Calculated properties

* C10H6Cl2N2S2 [P-1, No. 2], under 3 GPa pressure: rVV10 lowest optical phonon at the zone centre (negative if imaginary) 72.39 cm⁻¹